Q: What does r²SCAN+rVV10//rev-vdW-DF2 give for the reaction Ru(cymene)(chd)* → Ru(cymene)* + chd* on Ru(0001) precovered with 3.8 NH per nm² (1.59 nm² cell, chd: 1,3-cyclohexadiene, cymene: p-cymene) (remark: the same calculation in rev-vdW-DF2 missed its lab check on clean surfaces' barriers; the path may rise further; only an estimate, as no saddle converged)?
A: The Ea from the adsorbed reactant is 1.16 eV.

Task: estimate the RPBE//rev-vdW-DF2 result for RhCl(PF₃)₂(a) → RhCl(PF₃)(a) + PF₃(a) on Rh(211) precovered with 7.9 × 10¹⁴ CH₃/cm² (1.78 nm² cell) (remark: the layer rearranges into a higher form than its reference, and a lower one may exist; a pose with a barely broken bond is lower; an adsorbed state may be short-lived; the search may have missed a lower arrangement of the layer; only an estimate, as no saddle converged; the reactant is unbound in this method, so this means little).
Answer: Ea from the adsorbed reactant 0.13 eV

Task: estimate the optB88-vdW//rev-vdW-DF2 result for the surface reaction Mo(N(CH₃)₂)4(a) → Mo(CH₃NCH₂)(N(CH₃)₂)3(a) + H(a) on Mo(321) with a preadsorbed NH density of 10.8 nm⁻² (1.67 nm² cell) (remark: the same calculation in rev-vdW-DF2 missed its lab check on clean surfaces' barriers).
Answer: Ea from the adsorbed reactant 0.89 eV and Ea,app (from the gas-phase reactant) 0.00 eV

Task: estimate the r²SCAN+rVV10//rev-vdW-DF2 result for surface decomposition of Ir(CH₂CHCH₂)* to Ir* + CH₂CHCH₂* over Ir(100) (remark: the same calculation in rev-vdW-DF2 missed its lab check; an earlier saddle may be higher).
Answer: Ea from the adsorbed reactant 0.46 eV

Q: What does optB88-vdW//rev-vdW-DF2 give for the reaction Ni(tmeda)Cl2* → Ni(CH3N(CH3)CH2CHN(CH3)CH3)Cl2* + H* on Al-terminated NiAl(100) (tmeda: tetramethylethylenediamine) (remark: the same calculation in rev-vdW-DF2 missed its lab check; the barrier may be far too high, as the path may not begin at the reactant's lowest pose; it probably has a faster way to split)?
A: The Ea from the adsorbed reactant is 1.47 eV and the Ea,app (from the gas-phase reactant) is -3.85 eV.

Task: estimate the r²SCAN+rVV10//rev-vdW-DF2 result for cyclo[CH₂CH₂CH₂CH₂CH₂](ads) → cyclo[CH₂CH₂CH₂CH₂CH](ads) + H(ads) on Mo/Si-terminated MoSi₂(110) (tetragonal phase) (remark: the same calculation in rev-vdW-DF2 missed its lab check).
Answer: Ea from the adsorbed reactant 1.06 eV and Ea,app (from the gas-phase reactant) 0.40 eV

Task: estimate the optB88-vdW//rev-vdW-DF2 result for the reaction Al(CH3CH(CH2)CH3)2(acac)* → Al(CH3CH(CH2)CH3)(acac)* + CH3CH(CH2)CH3* on Al/Cu-terminated θ-CuAl2(101) (acac: acetylacetonate) (remark: the same calculation in rev-vdW-DF2 missed its lab check).
Answer: Ea from the adsorbed reactant 0.52 eV and Ea,app (from the gas-phase reactant) -0.88 eV